First-principles data

With DFT-LDA, we obtain for a neutral missing N atom in orthorhombic WTaN2 [Imm2, no. 44] (32 atoms per supercell, pure elements as reference) (remark: doubtful: it includes the strain energy of another functional's geometry) a formation enthalpy of 3.3 eV.